Simulation summary

crystal, symmetry, case, theory, remark, result
HgLiCsS2, I-4m2, -, LDA, -, calculated smallest direct gap 1.296 eV
MgSc2Se2Te2, P1, -, HSE06, -, calculated band gap 2.44 eV
AgMgBa, P4/nmm, -, HISS, -, density of states within about 0.2 eV of the Fermi level 0.742 states/eV per atom; shear modulus (Hill average) 9.07 GPa; Young's modulus (Hill average) 23.82 GPa; elastic constant C11 37.08 GPa; elastic constant C12 14.81 GPa; elastic constant C13 16.90 GPa
VCu2Te2S2, Cmm2, -, SCAN+rVV10, -, volume 23.5 Å³ per atom
B2NP, P-4m2, "(001) in-plane biaxial strain of +2.4%, no out-of-plane cell relaxation", LAK, -, mean electron effective mass 0.37 electron masses
Ga2SnTe4, C2/m, -, TM, -, density of states within about 0.2 eV of the Fermi level 0.304 states/eV per atom
Co4WMoTi6, I4/mmm, -, r2SCAN, -, density of states within about 0.4 eV of the Fermi level 0.879 states/eV per atom; highest zone-centre vibration of the computed cell 325.2 cm⁻¹; energy of mixing from Ti3WCo2 and Ti3MoCo2 in the P4/mmm structure 1.824 meV/atom
NbIrRhPt, Pmmm, -, r2SCAN, -, resistivity at 300 K 17.5 μΩ cm
Al4Au4Sc2YLa, C2/m, with the lattice vectors of LaYSc2Au4Ga4, PET-OMAD-S (machine-learned potential), without LO-TO splitting, highest zone-center phonon frequency 335 cm⁻¹
Al2Ga3P2Sb3, R3m, -, LDA, doubtful: the gap is so narrow that the bands may be crossed or inverted, calculated band gap 0.06 eV
K2MgSiS4, I-42m, -, TM, -, volume 22.6 Å³ per atom
Ga3La, Pmmn, -, PBEsol, -, bulk modulus 71 GPa
K2V2Br5Cl, Amm2, -, r²SCAN+rVV10, not the ground state, largest spin moment on one atom 2.602 μB
Zr2RuVN4, P3m1, on the lattice of Zr2NbVN4, PBEsol+DMFT, -, largest lasting moment of a d shell in the paramagnet 0.214 μB; largest instantaneous moment of a d shell 1.698 μB; mass enhancement of the quasiparticles 1.160
IrTiSi, P-62m, -, r2SCAN, -, formation energy -1.04 eV per atom
AlGaNP, P3m1, -, SOGGA11, -, calculated band gap 0.00 eV
InAuBa2O4, P4/mmm, -, rMGGAC, -, calculated band gap 2.15 eV
AgPd2W, P4/mmm, "(001) biaxial strain, ε = +1.5%", r2SCAN, -, lowest optical phonon at the zone centre (negative if imaginary) 90.30 cm⁻¹
zincblende MgTe, -, -, AFQMC, -, bulk modulus 40 GPa
CuZnHf4, P4/mmm, -, r2SCAN, -, density 12.26 g/cm³; mean distance to the nearest neighbour 2.863 Å; lattice constant a 3.185 Å; lattice constant c 11.26 Å; mean distance from the Zn site to its 12 nearest neighbours 2.987 Å
Ta2CuAl, I4/mmm, -, r2SCAN, -, "resistivity times mean free path, ρλ (in the basal plane) 8.400 10⁻¹⁶ Ω m²; resistivity times mean free path, ρλ (along c) 28.53 10⁻¹⁶ Ω m²"
Mo2RuNb, Imm2, -, r2SCAN, -, volume 15.7 Å³ per atom
TaNb3C4, Pm-3m, -, r²SCAN+SOC, -, volume 11.2 Å³ per atom
Sr2HfSe4, Pbam, -, HSE06, -, calculated band gap 1.87 eV